Task: estimate the PBEsol result for Ca2SeF2 in P-3m1.
Answer: electron band mass 0.55 m₀

Task: estimate the HSE06 result for ZrAu3 in Pmmn ((010) in-plane biaxial strain of +1.5%).
Answer: calculated E_gap 0.00 eV

Q: What does mBEEF give for Sc3SiS2 in Immm?
A: The DOS within ~0.2 eV of E_F is 0.289 states/eV per atom.

Q: What does SevenNet-0 (machine-learned potential) give for Cr7Ga in I4/mmm?
A: The G_VRH is 24.09 GPa, the polycrystalline Young's modulus (Hill) is 68.33 GPa, the elastic constant C11 is 258.3 GPa, the elastic constant C12 is 214.6 GPa, the elastic constant C13 is 143.6 GPa and the elastic constant C33 is 112.7 GPa.

Q: What does PBEsol give for AgBi2F8 in C2/m (20 GPa)?
A: The volume per atom is 10.9 Å^3/atom.

Task: estimate the r2SCAN result for NbNiSi3 in Cmmm (uniaxial strain ∥ [001]: +0.8%).
Answer: DOS within ~0.2 eV of E_F 0.470 states/eV per atom, strain energy per atom 0.567 meV atom⁻¹ and applied uniaxial stress (σ > 0 for tension) 1.641 GPa

Q: What does PBEsol give for CoN2 in Pnnm?
A: The volume per atom is 7.5 Å^3/atom.

Task: estimate the LDA+U+SOC result for ZnGd3O in R-3m.
Answer: DOS within ~0.4 eV of E_F 0.623 states/eV per atom, maximum site-projected spin moment 6.942 μ_B and maximum absolute m_orb over all atomic sites 0.002 μ_B

Task: estimate the PBEsol result for LiCaFeO3 in C2 (remark: doubtful: it relaxed to a cell whose proportions differ from the given one's by over 8%).
Answer: magnetization M 0.00 μ_B/atom

Q: What does EAM (force field) give for cubic Laves phase ZrCo2 ((001) in-plane biaxial strain of +0.5%) (remark: without LO-TO splitting)?
A: The highest-frequency Γ mode without LO–TO splitting is 376 cm^-1.

Q: What does HSE06 give for PbCd3Se2S2 in P1 (P1 order with 68% unlike pairs)?
A: The calculated E_gap is 1.97 eV.

Task: estimate the r²SCAN+rVV10 result for ScBi2S4 in R-3m.
Answer: crystal density 5.947 g cm⁻³, avg. NN distance r_NN 2.658 Å, unit-cell parameter a 3.750 Å, unit-cell edge length c 40.66 Å and ⟨d⟩ from the S site to its 3 NNs 2.649 Å